Calculations on a neutral Ga interstitial in InGaN2 (P3m1) (36-atom cell) with DFT-PBEsol yield a largest shift of a host atom of 0.222 Å.
Calculations on the Sn_i^0 defect in SiSn (P3m1, No. 156) (36 atoms per supercell) with DFT-PBE yield a largest shift of a host atom of 3.547 Å.
Calculations on the Ru_i^0 defect in marcasite-type ruthenium diantimonide (24 atoms per supercell) with DFT-PBE yield a largest shift of a host atom of 0.459 Å.
Calculations on a neutral In interstitial in In6P3As2Sb (P1) (24-atom cell) with DFT-PBEsol yield a largest shift of a host atom of 0.329 Å.
Calculations on a neutral Ge interstitial in Mg2TiGeO6 (R3) (40-atom cell) with DFT-PBEsol yield a largest shift of a host atom of 0.621 Å.
With DFT-PBEsol, we obtain for the O_i^0 defect in Ti5Ge3 (P6_3/mcm, No. 193) (32 atoms per supercell) a largest shift of a host atom of 0.092 Å.
Calculations on the B_i^0 defect in cesium monosilicide (CsSi) (Cmcm, No. 63) (36 atoms per supercell) with DFT-PBEsol yield a largest shift of a host atom of 0.786 Å.
Calculations on a neutral H interstitial in α-TiNBr (Pmmn) (24-atom cell) with PBE+D3(BJ) yield a largest shift of a host atom of 0.198 Å.